Simulation summary

H at the fcc Ag Σ5 (210)[001] symmetric tilt GB, 1 solute atom per 0.75 nm² | r²SCAN (remark: not checked against measurements) | free-surface segregation energy from an interstitial site in bulk Ag (negative if bound) (solute at its most stable site on either fracture surface): -0.55 eV